Simulation summary

tetragonal (P4mm) KNbO3(001) sandwiched between short-circuited Ag(001) electrodes, 17 cation planes thick, ending in NbO2, fcc Ag strained to fit the film, started as one domain, polarity named as it started
functional: r2SCAN+rVV10
remark: not checked against measurements; the film split into two opposed domains, so its polarization and field are only means
ε_zz at the film center (relative to bulk at the same in-plane lattice): -0.8 %

tetragonal (P4mm) KNbO3(001) sandwiched between short-circuited Ir(001) electrodes, 16 cation planes from NbO2 at the bottom to KO at the top, Ir (fcc) strained to the film's in-plane cell, sharp-interface monodomain model, P directed bottom to top after flipping spontaneously
functional: r2SCAN+rVV10
remark: not checked against measurements
ε_zz at the film center (relative to bulk at the same in-plane lattice): -0.2 %
bulk ⟨Δz⟩ (mean out-of-plane polar cation–anion offset): 0.14 Å